TASK predicts that ZnSnO2 (space group Pmn21) has a calculated offset of the lowest direct gap above the band gap from the TASK meta-GGA of 0.28 eV.
r²SCAN predicts that beta-sulfur trioxide (space group P2<sub>1</sub>/c, #14) (element: S, hole: whole) has an energy separation from the first inflection point to the first maximum of 0.6 eV.
r²SCAN gives a (121)-oriented surface of Ba<sub>3</sub>TeO<sub>6</sub> (barium orthotellurate) (space group P-1, #2) (remark: perhaps lowered by a distortion) a specific surface energy of 0.9 J/m^2.
r²SCAN predicts that KNa5(O2)3 (space group Amm2) has a K<sub>0</sub> of 50 GPa.